Calculated properties

- orthorhombic AlFeHo in #38: r2SCAN D_calc 7.58 g cm⁻³, decomposition energy (negative if stable) 29 meV atom⁻¹, electronic density of states at the Fermi level N(EF) 0.58 per eV per atom
- DyScTe in P4/nmm: r2SCAN D_calc 7.41 g cm⁻³, decomposition energy (negative if stable) 10 meV atom⁻¹, electronic density of states at the Fermi level N(EF) 0.45 per eV per atom
- tetragonal CuNb in #129: r2SCAN+rVV10 D_calc 8.64 g cm⁻³, decomposition energy (negative if stable) 180 meV atom⁻¹, cohesive energy of the solid 5.29 eV atom⁻¹, electronic density of states at the Fermi level N(EF) 1.01 per eV per atom
- TlCl in Cmcm: optB86b-vdW D_calc 6.64 g cm⁻³, decomposition energy (negative if stable) 7 meV atom⁻¹; vs expt.: TlCl (Pm-3m): density = 7 g/cm³ (288 to 298 K)
- triclinic Al₁₆Ba₇HgO₃₂ in #1: r2SCAN0 D_calc 4.29 g cm⁻³, decomposition energy (negative if stable) 21 meV atom⁻¹
- tetragonal PtRh₃ in #139: r2SCAN D_calc 14.83 g cm⁻³, decomposition energy (negative if stable) -1 meV atom⁻¹, cohesive energy of the solid 5.52 eV atom⁻¹, electronic density of states at the Fermi level N(EF) 1.42 per eV per atom
- orthorhombic InMg₂Pt₃ in #65: r2SCAN+rVV10 D_calc 12.96 g cm⁻³, decomposition energy (negative if stable) 1 meV atom⁻¹, cohesive energy of the solid 4.90 eV atom⁻¹, electronic density of states at the Fermi level N(EF) 0.19 per eV per atom
- tetragonal BaCu₂O₂ in #141: r2SCAN+U D_calc 5.99 g cm⁻³, decomposition energy (negative if stable) -43 meV atom⁻¹
- cubic CGe₂Nb₄ in #227: r2SCAN D_calc 8.29 g cm⁻³, decomposition energy (negative if stable) 107 meV atom⁻¹, cohesive energy of the solid 6.39 eV atom⁻¹, electronic density of states at the Fermi level N(EF) 0.30 per eV per atom
- tetragonal Au₄LaPd₂ in #139: r2SCAN D_calc 14.11 g cm⁻³, decomposition energy (negative if stable) 33 meV atom⁻¹, cohesive energy of the solid 4.23 eV atom⁻¹, electronic density of states at the Fermi level N(EF) 0.35 per eV per atom
- La4MgMo2O12 in P-1: r2SCAN+U D_calc 6.17 g cm⁻³, decomposition energy (negative if stable) 47 meV atom⁻¹
- Zn2SiSe4 in I-4: r2SCAN D_calc 4.83 g cm⁻³, decomposition energy (negative if stable) 25 meV atom⁻¹, cohesive energy of the solid 3.22 eV atom⁻¹